First-principles data

We ran ωB97M-V//r²SCAN+rVV10 on acetylacetone (enol) adsorbed on Si(100)-(2×1), with one Br on each dimer atom (coverage 0.85 per nm², intact) (remark: not checked against measurements) and found that its binding energy to the surface (negative if bound) is -0.50 eV.
When solid Er(C9H15O2)3(bipy) (C9H15O2 has SMILES CC(C)C(=O)C=C([O-])C(C)C) (molecular crystal, space group P-1, 4 formula units per primitive cell) is calculated with PBE0-D4//rev-vdW-DF2 (remark: the same calculation in rev-vdW-DF2 missed its lab check on differences between like compounds), the electronic sublimation energy (no vibrational corrections) is 163.0 kJ/mol, the Δ_subH at 298 K (approximated by static Δ_subE − 2RT) is 158.0 kJ/mol and the dispersion component (D4) of the static energy of sublimation is 199.1 kJ/mol.